Computed values

[HISS] InLa₇ (Fm3̄m): lowest zone-center optical phonon frequency (negative if imaginary) = -25.83 cm^-1
[r2SCAN] Pd₅Ti₃ (P4/mmm), +1.6% (110) biaxial strain, out-of-plane dimension fixed: lowest zone-center optical phonon frequency (negative if imaginary) = 59.04 cm^-1
[LDA+SOC] Th₂As₂Se (P3̄m1): lowest zone-center optical phonon frequency (negative if imaginary) = 65.35 cm^-1
[r2SCAN] Ga₇As₄Sb₃ (R3m), 4 GPa: lowest zone-center optical phonon frequency (negative if imaginary) = 30.72 cm^-1
[MACE-MPA-0 (machine-learned potential)] ScLuAs₂O₈ (I4̄m2): lowest zone-center optical phonon frequency (negative if imaginary) = 110.9 cm^-1
[PBEsol] cinnabar-type CdTe (P3121), -0.5% uniaxial strain along [1-100]: lowest zone-center optical phonon frequency (negative if imaginary) = 15.07 cm^-1
[PBEsol] MoZn₃O₆ (R3), +2% (0001) biaxial strain, out-of-plane dimension fixed: lowest zone-center optical phonon frequency (negative if imaginary) = 55.00 cm^-1, average high-frequency dielectric constant = 5.754, static refractive index n(0) averaged over directions = 2.399, Δn (n_e − n_o) = -0.190
[PBEsol+D3(BJ)-ATM] BeCdO2 (Pmn21): lowest zone-center optical phonon frequency (negative if imaginary) = 67.63 cm^-1, average high-frequency dielectric constant = 4.981, static refractive index n(0) averaged over directions = 2.232
[HSE06] SnSe₂O₆ (P2₁/c), -2.4% biaxial strain parallel to (100): lowest zone-center optical phonon frequency (negative if imaginary) = 35.70 cm^-1
[PBEsol] PbCaK₂O₄ (P2/m): lowest zone-center optical phonon frequency (negative if imaginary) = 83.30 cm^-1
[r2SCAN] BaAl2O4 (Ama2), +1% biaxial strain in the (001) plane: lowest zone-center optical phonon frequency (negative if imaginary) = 37.09 cm^-1, average high-frequency dielectric constant = 2.864, static refractive index n(0) averaged over directions = 1.692 [expt.: unstrained BaAl2O4 (P63): refractive index = 1.683 (at 589 nm)]
[r²SCAN+D3(BJ)] Bi₂OSe₂ (C2/m), lattice parameters set to Bi₂OS₂ values: lowest zone-center optical phonon frequency (negative if imaginary) = 40.12 cm^-1
[r2SCAN] MgCO3 (P321): lowest zone-center optical phonon frequency (negative if imaginary) = 129.0 cm^-1, orientation-averaged phonon thermal conductivity at room temperature = 10.25 W m⁻¹ K⁻¹, lattice thermal conductivity perpendicular to the c axis at room temperature = 10.85 W m⁻¹ K⁻¹, κ_L along the c axis at room temperature = 9.044 W m⁻¹ K⁻¹, isotropic average of the lattice thermal conductivity tensor at room temperature in the absence of isotopic disorder = 10.37 W m⁻¹ K⁻¹ [expt.: MgCO3 (magnesite, R-3c): thermal conductivity = 5.82 W/(m K) (298 K, natural), thermal conductivity = 5.83 W/(m K) (polycrystal, 298 K), thermal conductivity = 5.83 W/(m K)]
[r2SCAN] rock-salt BaO (Fm3̄m), +0.5% biaxial strain parallel to (110): lowest zone-center optical phonon frequency (negative if imaginary) = 92.10 cm^-1
[PET-OMat-S (machine-learned potential)] NiTe₂ (Pnnm): lowest zone-center optical phonon frequency (negative if imaginary) = 74.21 cm^-1
[r²SCAN+D3(BJ)] PtHfSe₃Te (P3m1): lowest zone-center optical phonon frequency (negative if imaginary) = 21.45 cm^-1
[r2SCAN] B3 BeS, uniaxial [001] strain of -1%: lowest zone-center optical phonon frequency (negative if imaginary) = 559.0 cm^-1
[CHGNet 0.3.0 (machine-learned potential)] NiRbAsF₆ (P3) (remark: doubtful): lowest zone-center optical phonon frequency (negative if imaginary) = 58.92 cm^-1
[HSE12] SnCu₃ (I4/mmm): lowest zone-center optical phonon frequency (negative if imaginary) = 93.55 cm^-1
[HSE06] Ta5Rh (P4/mmm): lowest zone-center optical phonon frequency (negative if imaginary) = 74.64 cm^-1
[r2SCAN] AlGa₃PSb₃ (Cm), +2% (010) biaxial strain, out-of-plane dimension fixed: lowest zone-center optical phonon frequency (negative if imaginary) = 54.36 cm^-1
[PBEsol] Cu₂CoCa (R3m): lowest zone-center optical phonon frequency (negative if imaginary) = 94.80 cm^-1
[MACE-MPA-0 (machine-learned potential)] AuPtAl₂Ba (I4mm): lowest zone-center optical phonon frequency (negative if imaginary) = 69.73 cm^-1
[PBEsol] Cd3PI3 (Pm): lowest zone-center optical phonon frequency (negative if imaginary) = 23.84 cm^-1, average high-frequency dielectric constant = 5.849, static refractive index n(0) averaged over directions = 2.418
[r2SCAN] ThCdLi₂Te₄ (P2/m): lowest zone-center optical phonon frequency (negative if imaginary) = 30.65 cm^-1, average high-frequency dielectric constant = 8.361, static refractive index n(0) averaged over directions = 2.892
[Stillinger-Weber (force field)] ZnHg₃Se₂Te₂ (Pmm2): lowest zone-center optical phonon frequency (negative if imaginary) = 43.01 cm^-1
[PET-OMat-S (machine-learned potential)] YCuPdIn (F-43m): lowest zone-center optical phonon frequency (negative if imaginary) = 62.22 cm^-1
[r2SCAN] ZrLaBa₂O₆ (C2/m), ε = -2.4% along [010], all other strain components zero: lowest zone-center optical phonon frequency (negative if imaginary) = 76.31 cm^-1
[vdW-DF] CsHF₂ (R3̄m): lowest zone-center optical phonon frequency (negative if imaginary) = 86.63 cm^-1
[HSE06] MgCs₂H₄ (I4/mmm), uniaxial [100] strain of -1.6%: lowest zone-center optical phonon frequency (negative if imaginary) = 60.83 cm^-1
[optB88-vdW] rock-salt GaTe (Fm3̄m), uniaxial [111] strain of -3%: lowest zone-center optical phonon frequency (negative if imaginary) = 71.73 cm^-1
[PET-OMat-S (machine-learned potential)] V₄MoHf (F4̄3m): lowest zone-center optical phonon frequency (negative if imaginary) = 158.2 cm^-1